DFT results

Cu5 In2 Sn1 (space group I4/mmm) by PET-OMat-S (machine-learned potential) → E$_{form}$ 0.12 eV/atom
Nb2 Se6 W1 (space group C2/m) by HSE06+D3(BJ) → E$_{form}$ -0.77 eV/atom
O2 P1 (space group Im-3) by DD-r2SCANH → calculated minimum vertical band gap 6.545 eV, median ħω of optical transitions 11.90 eV
Hg2 K1 Sb2 Tl1 (space group P-3m1) by r²SCAN → C$_{44}$ 11.89 GPa, ν (Hill average) 0.266, longitudinal wave speed c$_{L}$ in a polycrystal 2.400 km s⁻¹, polycrystalline transverse sound velocity 1.356 km s⁻¹, Θ$_{D}$ (elastic) 139.7 K
Au1 Ga1 Sr2 (space group Amm2) by PBEsol → polycrystalline transverse sound velocity 1.381 km s⁻¹, Θ$_{D}$ (elastic) 149.6 K
ZrSnS2Se2 (space group Cm) by PET-MAD-S 1.6 (machine-learned potential) (remark: without LO-TO splitting) → ω$_{max}$(Γ) 321 cm^-1
Cu1 Ga2 P1 S2 (space group I-4m2), +4.5% uniaxial strain along [001], other dimensions held by PBEsol → directionally averaged hole effective mass (harmonic mean) 0.216 m₀
Ni3 Pd1 (space group I4/mmm) by PET-OMat-S (machine-learned potential) (remark: without LO-TO splitting) → ω$_{max}$(Γ) 264 cm^-1
Ca2 Cl3 Cs2 F1 H2 (space group Cmme) by r²SCAN → average volume per atom 25.7 Å³/atom
C22 Cl14 (space group C2/m) by r2SCAN+D3(BJ) → E$_{form}$ 0.01 eV/atom
VAu2 (space group Cmcm), +3.6% biaxial strain in the (010) plane, other dimensions held by HSE06 (remark: doubtful: the result may have an error that comes from the set-up or the analysis) → maximum site-projected spin moment 2.593 μ_B
Co1 Rh1 Si1 Ti1 (space group Cmmm), at 5 GPa by r²SCAN → average volume per atom 12.3 Å³/atom